{"formula": "Ge", "sg": "Fd-3m", "case": "under a constant hydrostatic tension of 2 GPa, in shear on (111) along [11-2], other stresses relaxed, stress and strain counted from the hydrostatic state", "xc": "r²SCAN", "shortest Ge–Ge bond length at peak stress among bonds present in the unstrained crystal [Å]": 2.47, "largest separation of initially neighboring germanium atoms at the highest stress reached [Å]": 2.56}
{"formula": "alpha-quartz silicon(IV) oxide", "sg": "P3221, no. 154", "case": "pair made of C replacing Si and Sn replacing Si, charge 0, C1 symmetry, local vibrational mode: the highest of 5, in a phonon gap", "xc": "PBEsol at r2SCAN's lattice", "remark": "its lab check passed, but had no case like this; the structure may be metastable in r2SCAN", "ν_harm [1/cm]": 998}
{"formula": "Ru in place of one Si atom 4.4 Å below the Si-terminated C54-TiSi2(111) surface", "case": "axes a < b < c", "xc": "RPBE on rescaled rev-vdW-DF2 geometries", "remark": "the same calculation in rev-vdW-DF2 missed its lab check on pure metals; the clean surface is partly reconstructed", "substitutional energy of Ru at the Si site (μ_Ru and μ_Si from the pure solids) [eV]": 0.95}
{"formula": "gas-phase reaction GaH2(SiMe3) → GaH + SiHMe3", "xc": "ωB97M(2)//PBE0-D3(BJ)", "remark": "not checked against measurements", "reaction enthalpy ΔHr at T = 298 K [kJ/mol]": 59.7}
{"formula": "RhAl", "sg": "Pm-3m", "case": "free-standing 1.04 nm thick (100) film, 7 atomic layers, both faces Al-terminated, 300 K, current along [010]", "xc": "RPBE on rescaled r2SCAN geometries", "remark": "not checked against measurements; the relaxation wasn't fully converged; functionals differ widely on its moments", "ballistic-limit G/W (chemical potential shift Δμ = -0.2 eV) [G₀/nm]": 7.32, "ballistic-limit G/W (chemical potential shift Δμ = -0.1 eV) [G₀/nm]": 8.86, "ballistic-limit G/W (chemical potential shift Δμ = +0.1 eV) [G₀/nm]": 12.3, "ballistic-limit G/W (chemical potential shift Δμ = +0.2 eV) [G₀/nm]": 13.3}
{"formula": "first transition state in the aqueous cleavage of the Si-O bond of Si(CH(CH3)2)(OH)2-OSiH3 (a cluster model of a low-k film or a silane's monolayer) by HF2⁻", "case": "3 further explicit waters, etchant at 1 mol/L, associative path; at this point: Si-F forms", "xc": "B3LYP-D4/C-PCM", "silicon–oxygen separation along the bond to the leaving group [Å]": 1.687, "imag. freq. (abs. value) [1/cm]": 142, "incipient Si–F bond length [Å]": 2.200, "attack angle relative to the bond to the leaving group [degrees]": 170}
{"formula": "fluorinated α-Al2O3(0001), with 10.2 F per nm²", "case": "reaction Al* + 3 F* + 3 CH4(g) → Al vacancy + Al(CH3)3(g) + 3 HF(g) at a top Al atom (originally bonded to 3 F and 3 O), in a rebuilt form of the surface, 1.37 nm² cell", "xc": "HSE06-D3(BJ)//r2SCAN+rVV10", "remark": "r2SCAN+rVV10 missed its lab check on which materials etch; the starting site has a lower form; the surface has many rebuilt forms, and lower ones may exist", "overall reaction energy per atom removed [eV]": 10.11}
{"formula": "underdense amorphous InGaZnO4 of density 5.53 g/cm³", "case": "O atom (bonded to 2 In and 1 Ga at 1.87 to 2.10 Å), no defects, quench #2", "xc": "HSE06 on r2SCAN geometries", "remark": "such values missed their lab check; a learned potential made the glass", "¹⁷O quadrupolar coupling constant C_Q [MHz]": 3.66}
{"formula": "amorphous phase of In-Ga-Zn-O with 1:1:2 cation stoichiometry", "case": "O atom (bonded to 1 In and 3 Zn; 2.96 Å from the defect) at interstitial H (charge -1; as H on metal; nearest metals Zn at 1.7 Å, Zn at 1.8 Å, Ga at 2.2 Å, Zn at 2.9 Å and Zn at 3.1 Å)", "xc": "r²SCAN", "remark": "such values missed their lab check; a learned potential made the glass; usually not the lowest form at this charge; includes a lasting rearrangement of the glass", "¹⁷O quadrupolar coupling constant C_Q [MHz]": -1.66, "quadrupole asymmetry parameter η": 0.61}
{"formula": "P-substituted 4H-SiC (P63mc, dopant concentration 3.8×10²⁰ cm⁻³, 0.781% of C positions)", "case": "periodic neutral impurity centers of 3m symmetry, pseudo-cubic site with a first shell of 4 Si, pristine r2SCAN lattice vectors, non-SOC calculation", "xc": "TASK on r2SCAN geometries", "remark": "the same calculation in HSE06 missed its lab check; another form is close in energy, and other methods may prefer it", "theoretical doped-minus-undoped band gap difference using the host-like band edges [eV]": -0.047}
{"formula": "fluorinated monoclinic ZrO2(-111) surface at a F coverage of 18.0 nm⁻²", "case": "reaction Zr* + F* + Si(CH3)3(OCH3)(g) → Zr(OCH3)* + SiF(CH3)3(g) at a top Zr atom (originally bonded to already come out onto the surface, 6.4 Å from its site, and has 6 F), after surface restructuring, in a cell of 1.33 nm²", "xc": "RPBE//r2SCAN+rVV10", "remark": "not checked against measurements; includes a rearrangement of the surface; the surface has many rebuilt forms, and lower ones may exist; the surface is metastable, as it has a lower form", "reaction energy of the ligand's uptake [eV]": 1.89}
{"formula": "Co at the (10-12)[1-210] symmetric tilt grain boundary in hcp Ru", "case": "substituted for Ru, areal solute concentration 2.92 atoms/nm²", "xc": "PBEsol", "remark": "the functionals differ on the solute's moment", "m_Co, magnetic moment of the Co solute [Bohr magnetons]": 0.00}
{"formula": "Cl on O's site in amorphous In-Ga-Zn oxide (In:Ga:Zn = 1:2:1)", "case": "Fermi level at the conduction band minimum, against ½Cl2 and ½O2", "xc": "HISS", "remark": "a learned potential made the glass; not checked against measurements; some of its traps are shallow in r2SCAN, and may ionise in a larger cell", "standard deviation of the formation energy over sites, charge state -1 [eV]": 0.72}
{"formula": "aqueous cleavage of the Sn-O bond of Sn(OH)3-OGa(OH)2(H2O) (a cluster model of an oxide of In, Ga, Zn or Sn, such as IGZO or ITO) by HF2⁻", "case": "extra explicit waters: 3, etchant: 1 M, path: new group binds to the metal first", "xc": "ωB97M-V/C-PCM//B3LYP-D4", "remark": "this method missed its lab check; includes the metal's uptake of water; the metal may hold too few waters; forms with a further bridge, which can be much lower, were left out", "reactant-complex free energy at 25 °C, referenced to the free reactants [kJ/mol]": -71.6, "relative Gibbs energy of TS1 (Sn-F formation, 25 °C, separated reactants taken as zero) [kJ/mol]": -20.0, "ΔG of the intermediate vs. separated reactants (bond intact, new ligand other than H2O on the metal, 25 °C) [kJ/mol]": -103.4, "G(TS2) − G(separated reactants) for the Sn–O bond-breaking step at 25 °C [kJ/mol]": -59.5, "free energy of the product complex with respect to the isolated reactants at 25 °C [kJ/mol]": -111.3}
{"formula": "Nb,N-codoped t-Hf0.5Zr0.5O2 (P42/nmc) with 6.25% Nb on the cation sublattice and 3.12% N on the anion sublattice", "case": "stress-free, Hf15Zr15Nb2O62N2 SQS supercell, one configuration", "xc": "r2SCAN+rVV10", "remark": "not checked against measurements", "minimum pseudocubic lattice parameter [Å]": 5.064, "bpc (apc ≤ bpc ≤ cpc) [Å]": 5.065, "longest pseudocubic lattice constant [Å]": 5.201}
{"formula": "clean Mo(110)", "case": "MoCl5 adsorbed on a full inhibitor layer of butylphosphonic acid (bound by BuPO3H2 → PC4H10O3* + ½ H2; 5.9 per nm²), less one molecule per cell,, supercell area of 1.54 nm²", "xc": "transition-state theory on rev-vdW-DF2//r2SCAN+rVV10", "remark": "not checked against measurements; each molecule is taken to wait as the bound ion; the adsorbed precursor is ionized, so this holds only at about one per cell; the reference layer relaxed to a lower form; with estimated vibrations", "Arrhenius activation energy of molecular desorption at 400 °C [eV]": 1.69, "log10 of the rate constant for non-dissociative desorption in s⁻¹ at 250 °C": 0.5, "log10 of the rate constant for non-dissociative desorption in s⁻¹ at 400 °C": 4.2, "log10 of the rate constant for non-dissociative desorption in s⁻¹ at 550 °C": 6.5}
{"formula": "reaction CH3CH2CH2C* → CH3CH2CHC* + H* on Si-terminated ZrSi2(021) (axes c < a < b)", "xc": "optB88-vdW//rev-vdW-DF2", "remark": "the same calculation in rev-vdW-DF2 missed its lab check", "activation barrier relative to the adsorbed reactant [eV]": 0.77}
{"formula": "the aqueous equilibrium [BiCl4(H2O)2]⁻ + Cl⁻ ⇌ [BiCl5(H2O)]²⁻ + H2O", "xc": "LC-ωPBE-D3(BJ)/SMD//B3LYP-D4 with no outer waters", "remark": "the same calculation in ωB97M-V/SMD missed its lab check; the method's mean absolute error on like measurements is 8.8 log units", "decadic logarithm of the complexation constant at 25 °C": 4.9}
{"formula": "trivalent Si center back-bonded to two Si atoms and one O atom near the interface of Si(001)/SiO2/HfO2", "case": "0.5 Å into the Si from interface 4, the lower (001) face of Si against SiO2, total charge -1, reaction: Si-H + H in a bond of the channel → bare Si + H2", "xc": "HSE06", "remark": "one path at one site in one model; the bonds that change differ from those named; the products have a lower arrangement; this method missed its lab check", "barrier height for the reverse reaction [eV]": 0.69, "reaction energy [eV]": 0.83}
{"formula": "a free-standing (110) film of 6 cation layers cut from tetragonal (P42/nmc) Hf0.5Zr0.5O2", "case": "indexed on a 3.6 × 3.6 × 5.2 Å cell, Hf and Zr in alternate planes, with 2 × (O added as a peroxide) on each face per 26 Å² cell", "xc": "PBEsol on r2SCAN+rVV10 geometries", "remark": "not checked against measurements", "parent-crystal ΔE vs. bulk monoclinic (P21/c) [meV per cation]": 106.6}
{"formula": "reaction Ir(CH2CHCH2)3(g) + AlH(CH3)2(g) → IrAl(s) + 11/2 C2H4(g)", "xc": "optB88-vdW//rev-vdW-DF2", "remark": "this method missed its lab check, putting depositions too far uphill", "ΔE_rxn (electronic) [eV]": -1.46, "Gibbs reaction energy at 200 °C, all gases at 1 bar each [eV]": -3.95, "Gibbs reaction energy at 300 °C, all gases at 1 bar each [eV]": -4.46, "Gibbs reaction energy at 400 °C, all gases at 1 bar each [eV]": -4.95}
{"formula": "interstitial H in amorphous In-Zn oxide (In:Zn = 1:1)", "case": "charge -1, with H bonded to In at 1.80 Å, and 2.74 Å from the nearest O", "xc": "r²SCAN", "remark": "a learned potential made the glass; this method's wavenumbers just missed their lab check", "highest harmonic vibrational frequency of H [1/cm]": 1476, "Bader charge of the hydrogen atom [e]": -0.42}
{"formula": "H interstitial at the a-SiO2/a-InGaZnO4 interface, structural model 2", "case": "within amorphous InGaZnO4, 3.5 Å off interface 2, attached to 1 O in charge state q = +1, to 1 Ga and 1 In in charge state q = -1", "xc": "r²SCAN", "remark": "one site in one model; a metastable level in HSE06; the glass itself may hold the carrier; not converged with the cell's size; a charge may be bound only by the small cell; the same calculation in HSE06 missed its lab check", "defect level (0/-1) above EV of a-InGaZnO4 [eV]": 0.33}
{"formula": "trigonal Ni2Al3", "sg": "P-3m1, no. 164", "case": "randomly distributed Al vacancies, 3.0 defects per 100 lattice sites, i.e. 5% of the Al sublattice", "xc": "PBEsol", "RMS atomic displacement from lattice sites [Å]": 0.06, "largest principal strain against the perfect crystal at equal volume (in any cell, uncertain by up to 2 points) [%]": 0.4}